Computed values

When InGa2NPAs (P1, No. 1) is calculated with DFT (r2SCAN), the formation enthalpy is -0.3 eV/atom.
We ran DFT (PBEsol) on MgSiN2 (R3m, No. 160) and found that its formation enthalpy is -0.9 eV/atom.
We ran WC on CuHg2InTe4 (Cm, No. 8) (remark: doubtful: it includes the strain energy of another functional's geometry) and found that its formation enthalpy is -0.2 eV/atom.
We ran PET-OMat-S (machine-learned potential) on C15b MgSnCu4 and found that its formation enthalpy is -0.1 eV/atom.
When NaCaAsO4 (I-4, No. 82) is calculated with SCAN (remark: doubtful: it includes the strain energy of another functional's geometry), the formation enthalpy is -2.2 eV/atom.
When SrMg2Zr3N6 (C2/m, No. 12) is calculated with DFT (r2SCAN), the formation enthalpy is -1.5 eV/atom.
We ran DFT (PBEsol) on MnFe2In (Fm-3m, No. 225) and found that its formation enthalpy is 0.3 eV/atom.
When Ti3MoRu2 (P4/mmm, No. 123) is calculated with TM, the formation enthalpy is -0.5 eV/atom.